First-principles data

DFT-r2SCAN predicts that a neutral N vacancy in Cs2B3ON3 (P321) (remark: unsure) has a total magnetic moment difference (cell with one vacancy minus perfect cell) of 0.00 μB.
DFT-r2SCAN predicts that a (110)-oriented ordered ScSb0.5As0.5 surface (P4/nmm) has a work function φ of 4.33 eV.
r2SCAN+rVV10 predicts that Ba2AgSbTe (P63/mmc) has a formation energy from the elements of -1.40 eV per atom.
r2SCAN+U+rVV10 predicts that RbNi2GeO3(AsO4) (R-3) has a largest atomic magnetic moment of 1.72 μB, a magnetization of 0.00 T and an energy advantage of parallel spin alignment over the best alternative arrangement of -2 meV per magnetic atom.
DFT-r2SCAN predicts that a (10-1)-oriented Y3Ni2 surface (C2/m) has an E_surf of 0.97 J m-2.
DFT-r2SCAN gives copper dissolved at low concentration in Co2FeGa (Fm-3m) a solution energy of Cu relative to its pure element of -0.05 eV, a solution energy of Cu at the solubility limit of 0.08 eV, a V(cell with one Cu solute) − V(pristine cell) of 4.1 Å3 and an enthalpy of solution at saturation relative to that from the pure element of 0.13 eV.
r2SCAN+rVV10 predicts that BaTaF7 (Pa-3) has an atomic volume of 13.2 Å^3/atom.
r2SCAN+rVV10 gives a (001)-oriented CsAgTe surface (Pmma) an IP of 3.61 eV.